Simulation summary

formula  system  functional  remark  average in-plane stress (tensile positive) [GPa]
perovskite cell of 8 SrTiO₃ units with 4 of its strontium atoms replaced by calcium  one quasi-random cell, (110) film at 0% biaxial strain, space group Pm  PBEsol  not checked against measurements; for one orientation of the dopants  0.7